First-principles data

GaAl7N8 (Cm), Co on Al's site, an ordered alloy, on the 2a site with 4 N neighbours at a mean 1.90 Å / DD-RSH-CAM / distance from the Co atom to its nearest neighbour, N (charge +1): 1.87 Å / displacement of the Co atom from the lattice site (charge +1): 0.12 Å / distance from the Co atom to its nearest neighbour, N (charge 0): 1.93 Å / displacement of the Co atom from the lattice site (charge 0): 0.02 Å / distance from the Co atom to its nearest neighbour, N (charge -1): 2.03 Å / displacement of the Co atom from the lattice site (charge -1): 0.01 Å